{"compound": "Cl_C in a stack of (001)-oriented m-HfO2 between (001)-oriented Ti3AlC electrodes", "system": "in the electrode, 0.8 Å from interface 1, coordinated by 6 Ti, 7.5×10¹³ cm⁻²", "method": "LAK", "remark": "one site in one model; the defect moves or rebonds away from this site; includes a wider rearrangement of the stack; only its sign was checked against measurements", "change in electron barrier height, ΔΦB,n (positive = higher EWF) [eV]": 0.06}
{"compound": "a-SiO2 with a surface OH coverage of 4.1 per nm²", "system": "reaction Ru(chd)(CO)3 → Ru(chd)(CO)2* + CO (Ru(chd)(CO)3 = tricarbonyl(1,3-cyclohexadiene)ruthenium) at a full inhibitor layer of (dimethylamino)trimethylsilane (bound by SiMe3(NMe2) + H* → SiC3H9* + C2H7N; 2.8 per nm²), less one molecule per cell,, surface cell area 1.45 nm², p = 10 Pa", "method": "transition-state theory on optB88-vdW//r2SCAN+rVV10", "remark": "not checked against measurements; one patch of a glass that a learned potential made; the slab has a lower form; with estimated vibrations", "activation energy of the reaction from the adsorbed state, from the local Arrhenius slope at 250 °C [eV]": 1.61, "log10 of the first-order rate constant for reaction of the adsorbed species, in s⁻¹, at 250 °C": -1.5, "base-10 logarithm of the reactive sticking coefficient, 250 °C": -12.4}
{"compound": "Ru (0001), bare", "system": "tris(tert-butoxy)(hydroxy)silane adsorbed, surface cell area 1.01 nm², p = 10 Pa", "method": "transition-state theory on r2SCAN+rVV10", "remark": "crowded by its periodic images", "log10(equilibrium coverage) of the molecularly adsorbed species at 250 °C, as a fraction of sites and with reactions neglected": 0.0}
{"compound": "underdense amorphous InGaZnO4 of density 5.24 g/cm³", "system": "O atom (bonded to 2 Ga and 1 Zn; 3.46 Å from the defect) at an O vacancy (charge 0; the missing O was bonded to 2 In, 1 Ga and 1 Zn; nearest metals Ga at 1.6 Å, Zn at 1.7 Å, In at 2.5 Å, In at 3.2 Å and Ga at 3.8 Å)", "method": "HSE06 on r2SCAN geometries", "remark": "such values missed their lab check; a learned potential made the glass", "¹⁷O quadrupole coupling constant (C_Q) [MHz]": 4.96}
{"compound": "4H-silicon carbide", "space_group": "P63mc", "system": "interstitial vanadium atom, lowest-energy state along the hop path", "method": "r2SCAN meta-GGA", "remark": "not checked against measurements", "relaxation volume in charge state +2 with the Fermi level at the valence band maximum [Å³]": 10.5, "relaxation volume in charge state +2 with the Fermi level at the conduction band minimum [Å³]": 11.3}
{"compound": "monoclinic hafnium oxide", "space_group": "P21/c", "system": "fluorine–nitrogen defect pair (F(O)–N(i)), charge-state-specific ground-state geometry", "method": "DD-r2SCAN", "remark": "the pair may not be bound; not checked against measurements", "relaxation volume in charge state +2 with the Fermi level at the valence band maximum [Å³]": 2.6, "relaxation volume in charge state +2 with the Fermi level at the conduction band minimum [Å³]": 5.1, "dE_f/dε_∥ ((001) biaxial strain, tension positive, charge state +2, EF = E_VBM) [meV/%]": -58, "strain coefficient of the formation energy for uniaxial stress along [100], tension positive, charge state q = +2, EF = VBM [meV/%]": 31}
{"compound": "m-phase Hf0.5Zr0.5O2 (P21/c) with a silicon content of 3.12% of all cations", "system": "fully relaxed, single Zr16Hf15SiO64 SQS", "method": "DFT-LDA", "mean static relative permittivity at constant strain": 18.9, "smallest eigenvalue of the static εr tensor at zero strain change": 15.8, "intermediate principal component of the static permittivity tensor (clamped)": 19.1, "largest principal static dielectric constant at fixed strain": 21.7}
{"compound": "gaseous GaMe2(OPh)⁻", "system": "doublet, anion of: dimethyl(phenoxo)gallium", "method": "ωB97X-D3(BJ)", "zero-point energy [eV]": 4.480}
{"compound": "clean TiN (100) facet", "system": "TiCl4 adsorbed on a full inhibitor layer of butanethiol (bound by BuSH → C4H9S* + ½ H2; 5.6 per nm²), less one molecule per cell,, 1.78 nm² supercell", "method": "r2SCAN+rVV10", "remark": "not checked against measurements; its electronic state is in doubt; the reference layer relaxed to a lower form", "molecular ΔE_ads (negative for binding) [eV]": -0.46}
{"compound": "amorphous gallium zinc oxide (1:2 Ga:Zn) with one O replaced by Cl", "system": "site: O, original coordination: 4 Zn (1.90, 1.92, 1.95, 2.04 Å)", "method": "HSE06 hybrid DFT", "remark": "a learned potential made the glass; not checked against measurements; one site in one model; includes a lasting rearrangement of the glass", "reaction energy Er for occupying the vacant O site from ½Cl2 (charge state going from 0 to +1, electron chemical potential at the CBM, negative if downhill) [eV]": -1.43, "reaction energy Er for occupying the vacant O site from ½Cl2 (charge state going from +2 to +1, electron chemical potential at the CBM, negative if downhill) [eV]": -2.23}
{"compound": "the reaction CH3CH(C)NC(CH3)NCH(CH)CH3* → CH3CH(CH)NC(CH3)N* + CH3CHC* on Co(0001)", "method": "optB88-vdW//rev-vdW-DF2", "remark": "not checked against measurements", "ΔrE for separately adsorbed species [eV]": -0.50}
{"compound": "N at the Σ5 (310)[001] symmetric tilt grain boundary in fcc Ir", "system": "interstitial segregant, 1.07 atoms/nm² of boundary", "method": "PBEsol + Landauer transport", "remark": "the same calculation in r2SCAN missed its lab check on pure metals' clean boundaries; may not be converged", "ΔγGB (specific resistance change from the clean GB) [fΩ m²]": -0.008, "resistance–area product (RA) [fΩ m²]": 0.776, "average electron reflection coefficient [%]": 61.5, "areal Landauer conductance [×10¹⁵ S/m²]": 0.7924}
{"compound": "the gas-phase reaction MgCp(CF3) → MgCp + CF3", "method": "r2SCAN-D4//PBE0-D3(BJ)", "remark": "not checked against measurements", "bond dissociation enthalpy (BDE) at 298 K [kJ/mol]": 260.5}
{"compound": "the Ni vacancy on Si-terminated fluorite NiSi2(111)", "system": "ideal cut, lowest-energy termination", "method": "DFT (PBEsol)", "remark": "not checked against measurements; which defect holds an off-stoichiometry is unsure; a lower form of the defect may exist; this ideal face wouldn't be stable in equilibrium", "effective formation energy with chemical potentials set by the stoichiometric bulk crystal at 300 °C [eV]": 0.91}
{"compound": "reaction MoHCp(CO)3(g) + 5/2 HCHO(g) → Mo(s) + 5/2 C2H2(g) + 11/2 CO(g) + 3 H2(g)", "method": "r2SCAN+rVV10//rev-vdW-DF2", "remark": "this method missed its lab check, putting depositions too far uphill", "electronic contribution to the reaction energy [eV]": 9.73, "free energy of reaction, ΔGr, at 200 °C and a partial pressure of 1 bar for each gas [eV]": 3.77, "free energy of reaction, ΔGr, at 300 °C and a partial pressure of 1 bar for each gas [eV]": 2.70, "free energy of reaction, ΔGr, at 400 °C and a partial pressure of 1 bar for each gas [eV]": 1.62}
{"compound": "InAs (F-43m) with Ge on 6.25% of the In sites (1.1×10²¹ cm⁻³)", "system": "periodic array of neutral dopants, at the undoped r2SCAN+rVV10 lattice", "method": "r2SCAN meta-GGA", "remark": "not checked against measurements; rough, as the carriers share unlike valleys", "mean lattice strain Δa/a on cell relaxation [%]": -0.103, "doping-induced linear strain coefficient β (ε = βN) [Å³]": -0.93, "computed strain-induced band-gap shift (dopant lattice strain only) [eV]": 0.017}
{"compound": "NH2/NH-terminated β-Si3N4(10-10) (4.5 NH2/nm², 4.5 NH/nm²)", "system": "etch step (*N)3Si(NH2) + H2O(g) → (*N)3Si(OH) + NH3(g) (H2O replacing NH2), 1.32 nm² surface cell", "method": "transition-state theory on r2SCAN+rVV10", "remark": "this method missed its lab check on barriers", "log₁₀[r(1 Torr, 25 °C)/s⁻¹] for reaction from the gas phase (r per free site)": -10.3, "log₁₀[r(1 Torr, 250 °C)/s⁻¹] for reaction from the gas phase (r per free site)": -5.1, "log₁₀[r(1 Torr, 600 °C)/s⁻¹] for reaction from the gas phase (r per free site)": -2.3, "log10 of the rate constant in s⁻¹ for reaction from the adsorbed state at 25 °C": -9.1, "log10 of the rate constant in s⁻¹ for reaction from the adsorbed state at 250 °C": -0.2, "log10 of the rate constant in s⁻¹ for reaction from the adsorbed state at 600 °C": 4.5}
{"compound": "the aqueous equilibrium C3H11N2⁺ ⇌ C3H10N2 + H⁺", "system": "ligand, in any protonation state: 1,3-diaminopropane", "method": "PBE0-D3(BJ)/SMD//B3LYP-D4 with no outer waters and a literature proton hydration energy", "remark": "the same calculation in ωB97M-V/SMD missed its lab check; the method's mean absolute error on like measurements is 3.8 log units", "acid dissociation exponent at 25 °C": 12.5}
{"compound": "H interstitial in an amorphous Ga-Zn mixed oxide (Ga:Zn = 1:1 by moles of metal)", "system": "162-atom supercell, sample 4, EF at the CBM, referenced to ½H2", "method": "HSE06 (relaxed in HSE06)", "remark": "a learned potential made the glass; not checked against measurements", "site-minimum formation energy, charge +1 [eV]": -0.36, "formation energy of the charge -1 defect at its most stable site, with only hydrides counted in the -1 state [eV]": 0.12}
{"compound": "the aqueous cleavage of the Si-N bond of Si(NH2)2-NH in the ring Si(NH2)2NH(SiH2NH)3 (a cluster model of silicon nitride) by HF", "system": "3 further explicit waters, etchant at 1 mol/L, associative path", "method": "ωB97M-V/C-PCM//B3LYP-D4", "remark": "this method missed its lab check; the change with temperature is unreliable; probably overstates the barrier, as another protonated group would leave first; ωB97M-V's Si-N barriers are far below those from measured etch rates", "log10(k_Eyring/s⁻¹) per bond at 80 °C with 1 mol/L etchant": 4.0}
{"compound": "Cu", "space_group": "Fm-3m", "system": "(221) surface, unreconstructed, vicinal to (111)", "method": "r2SCAN+rVV10 on rescaled PBEsol geometries", "remark": "not checked against measurements", "surface energy σ [J/m2]": 2.02, "experimental value": "Cu (Fm-3m): mean surface energy 1.6 J/m² (just below melting point, approximate)"}
{"compound": "gaseous Ge(OH)", "system": "name: hydroxogermanium", "method": "ωB97M-V//ωB97X-D3(BJ)", "remark": "not checked against measurements", "vertical ionization energy [eV]": 7.05, "ionization energy (adiabatic) [eV]": 6.77, "electron affinity (vertical) [eV]": 0.41, "adiabatic electron affinity Eea [eV]": 0.53, "anion VDE [eV]": 0.64}
{"compound": "unsupported 8-cation-layer (101) slab cleaved from ferroelectric o-ZrO2 (Pca21)", "system": "polar direction c, 37 Å² surface cell with 2 H⁺ attached to the negative face and 2 OH⁻ to the positive face", "method": "r2SCAN+rVV10", "remark": "not checked against measurements; it may have no barrier to the lower form; only metastable", "average cation Bader charge in cation layer 1 (counted from the positive polar surface) [e]": 2.63, "average cation Bader charge in cation layer 2 (counted from the positive polar surface) [e]": 2.67, "average cation Bader charge in cation layer 3 (counted from the positive polar surface) [e]": 2.68, "average cation Bader charge in cation layer 4 (counted from the positive polar surface) [e]": 2.68, "average cation Bader charge in cation layer 5 (counted from the positive polar surface) [e]": 2.68, "average cation Bader charge in cation layer 6 (counted from the positive polar surface) [e]": 2.68}
{"compound": "reaction Mo((CH3)3CNH)N* → Mo((CH3)3CN)N* + H* on Mo/N-terminated β-Mo2N(001)", "method": "harmonic transition-state theory on r2SCAN+rVV10//rev-vdW-DF2", "remark": "the same calculation in rev-vdW-DF2 missed its lab check on barriers; the program warned about an electronic state", "log10 kb (s⁻¹ per site, unit coverages) at 300 °C": 1.8}
{"compound": "amorphous In-Ga-Zn oxide (In:Ga:Zn = 1:2:1)", "system": "O atom (bonded to 2 Ga and 1 Zn; 3.70 Å from the defect) at interstitial H (charge -1; as H on metal; nearest metals In at 1.8 Å, In at 2.6 Å, In at 3.2 Å, In at 3.4 Å and Ga at 3.4 Å)", "method": "LAK on r2SCAN geometries", "remark": "such values missed their lab check; a learned potential made the glass; usually not the lowest form at this charge; the sign means little, as η is near 1", "¹⁷O quadrupole coupling constant (C_Q) [MHz]": -4.93}
{"compound": "wurtzite gallium nitride", "system": "nitrogen-site fluorine, overall spin moment 1 μB when the defect charge is +1, 0 μB when it is 0", "method": "HISS", "remark": "one charge is never the lowest (negative U); such barriers missed their lab check, and real ones can be far lower", "classical activation energy for electron capture at charge +1, from the CC diagram [eV]": 0.00, "Marcus barrier for conduction-band electron capture by the +1 charge state [eV]": 0.01, "classical hole trapping barrier from configuration-coordinate potential energy curves, defect charge 0 before capture [eV]": 0.67, "Eb (Marcus), hole capture, q = 0 [eV]": 0.59}
{"compound": "H-terminated Si(100)-(2×1), one H per surface dimer atom", "system": "reaction Si-H* + SiH2I2 → Si-SiH2I* + HI, surface cell area 1.18 nm², p = 10 Pa", "method": "transition-state theory on r2SCAN+rVV10", "remark": "this method missed its lab check on sticking probabilities; an upper limit; other bonds change too; the saddle may be that of another motion; with estimated vibrations", "common logarithm of the net per-site reaction rate in s⁻¹ at 150 °C, competition from other reactions ignored": -15.4, "common logarithm of the net per-site reaction rate in s⁻¹ at 250 °C, competition from other reactions ignored": -12.5, "common logarithm of the net per-site reaction rate in s⁻¹ at 350 °C, competition from other reactions ignored": -10.5, "common logarithm of the net per-site reaction rate in s⁻¹ at 450 °C, competition from other reactions ignored": -9.0}
{"compound": "ionization of the monoanion [WO2F2(OH)(H2O)]⁻ to the dianion [WO2F2(OH)2]²⁻ and H⁺ in aqueous media", "method": "ωB97M-V/SMD//B3LYP-D4 with 12 explicit outer waters", "remark": "this method missed its lab check; the method's mean absolute error on like measurements is 1.6 log units; a structure keeps a stray imaginary mode", "acid dissociation exponent at 25 °C": 6.2, "ΔG° of reaction at 25 °C [kJ/mol]": 35.3}
{"compound": "wurtzite GaN carrying Zn on the cation sublattice at 8.33% site occupancy and O on the anion sublattice at 8.33% site occupancy", "system": "fully relaxed, single Ga44Zn4N44O4 SQS", "method": "DFT-LDA", "remark": "not checked against measurements", "low-frequency dielectric constant for E ⊥ c, clamped cell": 9.84, "c-axis static dielectric constant, strain-clamped": 10.86}
{"compound": "titanium disilicide", "space_group": "Fddd", "system": "V_Si–C complex", "method": "RPBE on rescaled r2SCAN geometries", "remark": "not checked against measurements", "base-10 logarithm of the number of vacancies per host atom needed to bind half of the carbon atoms at 100 °C": -18.9, "base-10 logarithm of the number of vacancies per host atom needed to bind half of the carbon atoms at 400 °C": -10.7, "base-10 logarithm of the number of vacancies per host atom needed to bind half of the carbon atoms at 800 °C": -6.9}
{"compound": "hexagonal wurtzite Al0.67Sc0.33N(0001) slab between the Ti-terminated (111) surfaces of two TiN electrodes shorted together", "system": "8 cation planes thick, ordered alloy with zigzag chains of the rarer cation, at -2% biaxial strain, rock-salt TiN strained to fit the film, abrupt single-domain model, planes counted from the interface that the polarization points away from", "method": "r2SCAN+rVV10", "remark": "not checked against measurements; the electrode is strained by up to 7.5%", "average atoms-in-molecules (AIM) charge per cation in cation layer 1 [e]": 2.16, "average atoms-in-molecules (AIM) charge per cation in cation layer 2 [e]": 2.23, "average atoms-in-molecules (AIM) charge per cation in cation layer 3 [e]": 2.23, "average atoms-in-molecules (AIM) charge per cation in cation layer 4 [e]": 2.22, "average atoms-in-molecules (AIM) charge per cation in cation layer 5 [e]": 2.22, "average atoms-in-molecules (AIM) charge per cation in cation layer 6 [e]": 2.22}
{"compound": "fluorine-doped phosphorene, fluorine on the phosphorus site, free-standing monolayer", "method": "dielectric-dependent range-separated hybrid r2SCAN", "stable charge state at midgap Fermi level [e]": 0.00, "maximum stable charge state [e]": 0.00, "lowest thermodynamically stable charge state [e]": -1}